Simulation summary

HSE06 gives a Si vacancy near the SiO2 interface on both polar faces of 4H-SiC (model 3) (5.8 Å into 4H-SiC from interface 1 (Si face, (0001), 4H-SiC/SiO2), site bonded to 4 C) (remark: one site in one model; one charge is only metastable; this method missed its lab check) a transition level above valence band of 4H-SiC (-3/-4) of 3.48 eV, a transition level below conduction band of 4H-SiC (-3/-4) of -0.34 eV, a transition level above valence band of amorphous SiO2 (-3/-4) of 5.92 eV and a transition level below conduction band of amorphous SiO2 (-3/-4) of 1.55 eV.